Simulation summary

Q: What does HSE06 ΔSCF on r2SCAN+rVV10 geometries give for a surface Hf atom (bonded to 4 O and 3 Cl, and to O of the adsorbate; 1.9 Å below the adsorbate-free surface's top heavy atom) beside intact adsorbed HCOOH on Cl-covered m-HfO2(-111) surface with 2.3 nm⁻² terminal and 6.9 nm⁻² bridging Cl (coverage 0.76 per nm²) (remark: its lab check passed, but had no case like this; its calibration, in a metal, may not carry over; less sure for a transition metal in a compound)?
A: The Hf 4f7/2 core-level binding energy (CLBE, from the surface's pre-adsorption vacuum level, aligned to one measured peak) is 23.55 eV.